Calculated properties

Within RPA+rSE@PBEsol//r²SCAN+rVV10, HfCl$_4$ adsorbed on low-cristobalite SiO$_2$(101) with a surface NH$_2$ density of 4.9 nm⁻² (molecularly adsorbed at 0.61 per nm²) (remark: not checked against measurements; the surface is metastable, as it has a lower form) is found to have an adsorption energy (negative if bound) of -1.78 eV.

the Si–O bond-breaking reaction in the etching of SiO$_2$ by aqueous HF$_2$⁻ with NH$_4$⁺, modeled by the Si(OSiH$_3$)F$_2$-OSiH$_3$ cluster (extra explicit H2O: 3, etchant: 1 mol/L, preassociated, mechanism: associative) was studied in LC-ωPBE-D3(BJ)/SMD//B3LYP-D4 (remark: this method missed its lab check), where its ΔG‡ at 25 °C (maximum rise in G from the reactants or any prior minimum) equals 36.9 kJ/mol and its per-bond log10 TST rate (rate in s⁻¹) for 1 M preassociated etchant at T = 25 °C equals 6.3.

Within CCSD(T) with measured sublimation enthalpies, the reaction IrCp(CO)2(g) + 1/6 (CH3)3CNH2(g) → Ir(s) + CpH(g) + 1/6 CH3CCH(g) + 1/6 HCN(g) + 2 CO(g) is found to have a reaction enthalpy at 298 K of 1.72 eV.

The reaction SiH2Cl2(g) → SiH2Cl* + Cl* (dissociative adsorption) at two neighbouring top atoms (bare Si and bare Si) on 4H-SiC(0001) that is otherwise covered with H (cell cross-section 0.98 nm² parallel to the surface) was studied in rev-vdW-DF2//r²SCAN+rVV10 (remark: not checked against measurements; its electronic state is in doubt), where its adsorption energy before reaction (negative if bound) equals -0.31 eV and its ΔE$_{rxn}$ from the separated reactants to the product equals -3.04 eV.

Within LAK with a full core hole on r²SCAN geometries, an O atom (neighbours Ga at 2.00 Å (which has 5 O), Zn at 2.03 Å (5 O), Zn at 2.08 Å (4 O), In at 2.10 Å (4 O); 2.91 Å from the defect) at an O vacancy (charge +2; the missing O was bonded to 1 In, 1 Ga and 1 Zn; nearest metals In at 2.6 Å, Zn at 2.9 Å and Zn at 3.4 Å) in amorphous InGaZnO4 of low density (5.24 g/cm³) (1 eV broadening, energy scale calibrated to ZnO's measured peak) (remark: not checked against measurements; a learned potential made the glass; includes a lasting rearrangement of the glass) is found to have an oxygen K-edge photoabsorption cross section at peak 1 of 2 of 0.35 Mb and an oxygen K-edge photoabsorption cross section at peak 2 of 2 of 0.97 Mb.

Within transition-state theory on r²SCAN+rVV10, MoF6 adsorbed on Ru(0001) surface covered by disordered RuO$_2$ with 3.8 OH/nm² (Ru native-oxide model) (cell footprint 1.57 nm²) (remark: not checked against measurements; a structure isn't fully relaxed; one patch of a glass that a learned potential made; the reference surface relaxed to a lower form) is found to have an activation energy for molecular desorption from the Arrhenius equation at 250 °C of 1.50 eV, a log₁₀ of the Arrhenius prefactor for desorption of the intact molecule, in s⁻¹, at 250 °C of 17.3, a log10(k$_{des}$/s⁻¹) for molecular desorption at 150 °C of -0.6, a log10(k$_{des}$/s⁻¹) for molecular desorption at 250 °C of 2.8, a log10(k$_{des}$/s⁻¹) for molecular desorption at 350 °C of 5.1 and a log10(k$_{des}$/s⁻¹) for molecular desorption at 450 °C of 6.8.

Within HSE06-D3//r²SCAN+rVV10, amorphous Al$_2$O$_3$ bearing 7.2 OH per nm², with adsorbed O$_3$ (molecularly adsorbed at 0.90 per nm²) (remark: not checked against measurements; one small patch, and a learned potential made the glass; the surface is metastable, as it has a lower form) is found to have an adsorption energy (negative if bound) of -0.34 eV.

Within DD-RSH-CAM, the Au$_\text{i}$ defect in monoclinic hafnia (remark: a further charge may be stable; a lower state may be missing; the carriers may be the host's own; this method missed its lab check) is found to have a highest stable charge state of 3 e and a lowest charge state that is stable of -1 e.

the gas-phase electron-impact dissociative ionization IrO(OH)$_2$ + e⁻ → OH⁺ + IrO(OH) + 2e⁻ was studied in r²SCAN-D4//ωB97X-D3(BJ) (remark: not checked against measurements), where its thermochemical onset at 0 K equals 16.23 eV.

the Cu_n cluster (n = 2) on Si(100)-(2×1) precovered with one OH + H pair per dimer, all OH on a single side of the dimer row (putative global minimum, unreacted with the surface) was studied in HSE06+D3(BJ)//r²SCAN+rVV10 (remark: the same calculation in r2SCAN+rVV10 missed its lab check; an atom lies within the surface; includes the cost of raising sunken adatoms to the surface), where its energy released per atom when isolated adatoms aggregate into the cluster (positive if exothermic) equals 0.30 eV and its ΔE for detaching one adatom to infinite separation on the surface equals 0.60 eV.

The reaction OMe* → H2C=O* + H* (ligand's decomposition on a metal; following MeOH → OMe* + H) on adsorbate-free Ru(0001) (cell cross-section 1.01 nm² parallel to the surface) was studied in RPBE//r²SCAN+rVV10, where its E$_{act}$ equals 0.82 eV and its activation energy for the back reaction equals 0.66 eV.

Within harmonic transition-state theory on r²SCAN+rVV10//rev-vdW-DF2, HF* + * → F* + H* on Si-terminated tetragonal WSi$_2$(112), with * a surface site (remark: the same calculation in rev-vdW-DF2 missed its lab check on barriers) is found to have a log₁₀ of the forward rate constant k$_f$ (s⁻¹) at 200 °C of 9.6, a log₁₀ of the forward rate constant k$_f$ (s⁻¹) at 300 °C of 9.9, a log₁₀ of the forward rate constant k$_f$ (s⁻¹) at 400 °C of 10.1, a log10 of the reverse rate constant in s⁻¹ at 300 °C, per site at unit coverages of -9.2 and a log10 of the reaction probability per gas-surface collision at 300 °C of -1.5.

The reaction [C2H3O2]* + Mo(PhEt)2 → [C2H3O2]Mo(PhEt)* + PhEt (Mo(PhEt)2 = bis(ethylbenzene)molybdenum) at a full inhibitor layer of acetic acid (bound by AcOH → C2H3O2* + ½ H2; 7.4 per nm²) on clean tungsten (110) surface (10 Pa gas pressure, 1.48 nm² cell) was studied in transition-state theory on r²SCAN+rVV10 (remark: not checked against measurements; from a constrained structure, not a true saddle; with estimated vibrations), where its log10 of the net rate per site in s⁻¹ at 150 °C, ignoring competing reactions equals -16.2, its log10 of the net rate per site in s⁻¹ at 250 °C, ignoring competing reactions equals -13.7 and its log10 of the net rate per site in s⁻¹ at 350 °C, ignoring competing reactions equals -11.9.

A surface N atom (bonded to 2 H and Si, and to W of the adsorbate; donating 2 H bonds to N; 0.1 Å below the adsorbate-free surface's top heavy atom) beside intact adsorbed WF6 on (0001) face of beta-Si$_3$N$_4$ bearing 6.0 NH$_2$ and 6.0 NH species per square nanometre (adsorbed at a surface density of 0.67 × 10¹⁴ per cm²) was studied in r²SCAN+rVV10, where its smallest bond length d(N–H) equals 1.02 Å, its longest N–H bond length equals 1.03 Å, its N-Si bond distance equals 1.80 Å, its length of the N-W bond to the adsorbed species equals 2.21 Å and its r(H···N) of the shortest donated H-bond equals 1.86 Å.

the gas-phase ion-pair formation e⁻ + MoO(NMe2) → MoO⁺ + NMe2⁻ + e⁻ was studied in B2GP-PLYP-D3(BJ)//ωB97X-D3(BJ) (remark: not checked against measurements; a ground state's spin is unsure), where its thermochemical onset at 0 K equals 10.70 eV.

rutile-phase TiO$_2$ containing 1 Mg and 1 W in place of Ti atoms per 8 formula units (lowest-energy config. found, stress = 0, SG P1, ideal rutile axes, a ≤ b) was studied in DFT (LDA) (remark: not checked against measurements; undoped rutile TiO2 comes out much too soft; includes local shifts around the defects), where its mean Ti polar displacement along the a axis equals 0.009 Å, its polar displacement parallel to b averaged over titanium sites equals 0.007 Å and its c component of the average Ti polar displacement equals 0.063 Å.

Sn segregated to the Σ3 (112)[1$\bar{1}$0] coherent twin STGB in body-centred cubic Mo (solute coverage of 1.37 nm⁻²) was studied in DFT (r2SCAN) (remark: this method missed its lab check), where its most negative segregation energy among the sites, from the most stable site in bulk Mo (negative = attractive) equals -0.26 eV.

gaseous In(OMe)2⁺ (singlet, cation of: dimethoxoindium) was studied in ωB97X-D3(BJ), where its Hirshfeld charge of the indium atom equals 1.14 e and its Hirshfeld charge on each methoxy ligand equals -0.07 e.

Within ωB97M-V/SMD//B3LYP-D4, the first intermediate in the aqueous cleavage of the Si-C bond of Si(OSiH3)3-CH3 (a cluster model of a low-k organosilicate) by NH2O⁻ (3 further explicit waters, etchant at 1 mol/L, associative path; at this point: adduct) is found to have a bond order (Wiberg) of the Si–C linkage to the departing fragment of 0.77, a partial charge on the central Si from IAO population analysis of 1.75 e and a charge of the departing C atom in the intrinsic atomic orbital basis of -0.90 e.

CF$_2$ adsorbed on TiN(111) terminated by a NH monolayer that continues the N sublattice (coverage 1.08 per nm², reacted: CHF2 (with H from the surface, on N)) was studied in rev-vdW-DF2 (remark: not checked against measurements; an idealized termination; other products may be lower), where its reactive adsorption energy E$_{ads}$ vs. gas-phase adsorbate (more negative = stronger binding) equals -3.17 eV.

Cu(CH3C(O)CHC(CH2)O) adsorbed on Al-terminated θ-CuAl2(001) was studied in r²SCAN+rVV10//rev-vdW-DF2 (remark: the same calculation in rev-vdW-DF2 missed its lab check), where its ΔE$_{form}$ (ref. Cu(s), CH$_4$(g), H$_2$O(g), H$_2$(g)) equals 4.54 eV.

Within rev-vdW-DF2, SiH$_2$SiH$_2$ on Si-terminated RhSi(011) (MnP prototype, axes b < a < c) (remark: some starts fell apart, so it may be short-lived) is found to have a smallest bond length between Si of the adsorbate and Rh of the surface of 2.40 Å, a minimum Si-Si bond length between adsorbate and surface of 2.79 Å, a smallest bond length between H of the adsorbate and Rh of the surface of 1.78 Å, a maximum Si-H bond length within the adsorbate of 1.68 Å and a r(Si–Si) within the adsorbate of 2.39 Å.

Within LAK on r²SCAN geometries, the 98 O atoms in amorphous In-Ga-Zn-O (In:Ga:Zn = 2:2:1) (defect-free, melt-quenched sample 3) (remark: such values missed their lab check; a learned potential made the glass) is found to have an avg. ¹⁷O QCC magnitude (C_Q, all sites) of 3.62 MHz, a mean absolute ¹⁷O quadrupolar coupling constant C_Q over the 54 sites coordinated by 3 metal atoms of 4.59 MHz, a mean absolute ¹⁷O quadrupolar coupling constant C_Q over the 41 sites coordinated by 4 metal atoms of 2.43 MHz and a mean absolute ¹⁷O quadrupolar coupling constant C_Q over the 3 sites coordinated by 5 metal atoms of 2.34 MHz.

the gas-phase dissociative electron attachment e⁻ + EtSH → CH2SH + CH3⁻ (parent molecule: ethanethiol) was studied in CCSD(T)//ωB97X-D3(BJ) (remark: not checked against measurements), where its thermochemical onset at 0 K equals 3.47 eV.

Within HSE06 on r²SCAN geometries, 3C-SiC (F-43m) with As on 3.7% of the C sites (1.8×10²¹ cm⁻³) (periodic array of neutral dopants, at the undoped r2SCAN lattice, no spin-orbit coupling) (remark: not checked against measurements) is found to have a number of free electrons per dopant atom of 1 and a calculated E$_C$ − E$_V$ of the undoped host of 2.224 eV.

Within transition-state theory on ωB97M-V//PBE0-D3(BJ), the gas-phase reaction Sr(C5Me5)2 + HF → Sr(C5Me5)F + C5Me5H (remark: not checked against measurements; the saddle lies below the separated products; the reactants first form a complex; the barrier from the reactants' complex may be much higher) is found to have a base-10 logarithm of the per-molecule reaction rate in s⁻¹ at 400 °C and p(co-reactant) = 100 Pa of 6.5.